{"compound": "carbon interstitial close to the amorphous HfO2/amorphous InGaZn4O7 interface", "system": "in a-InGaZn4O7, 1.7 Å from interface 2, nearest neighbours 3 O (q = +4) and 2 O + 1 Zn (q = +2)", "method": "HSE06", "remark": "one site in one model; one charge is only metastable; not converged with the cell's size; this method missed its lab check", "transition level above valence band of amorphous InGaZn4O7 (+4/+2) [eV]": 3.51, "transition level below conduction band of amorphous InGaZn4O7 (+4/+2) [eV]": -1.04, "transition level above valence band of amorphous HfO2 (+4/+2) [eV]": 3.54, "transition level below conduction band of amorphous HfO2 (+4/+2) [eV]": 2.02}
{"compound": "substitutional zinc (Zn_Al) near the interface in an amorphous Al2O3-on-InGaZn4O7 stack, both layers amorphous", "system": "0.9 Å deep in the a-Al2O3 layer measured from interface 2, bonded to 5 O", "method": "HISS", "remark": "one site in one model; not converged with the cell's size; the same calculation in HSE06 missed its lab check", "transition level above valence band of amorphous InGaZn4O7 (0/-1) [eV]": 1.39}